According to HSE06 on r2SCAN geometries, a Zn atom (bonded to 5 O; to 4 O without the defect; 2.58 Å from the defect) at interstitial H (charge -1; as a hydroxyl; nearest metals Ga at 2.6 Å, Zn at 2.6 Å, Ga at 2.7 Å, Zn at 2.7 Å and In at 3.0 Å) in InGaZnO₄ (amorphous, quench rate = 270 K/ps) (remark: such values missed their lab check; a learned potential made the glass; it may ionize in a larger cell; metals trap two of the electrons, and in HSE06 such forms are almost never as stable as charge +1; includes a lasting rearrangement of the glass) has a ⁶⁷Zn quadrupole coupling constant (C_Q) of -22.0 MHz.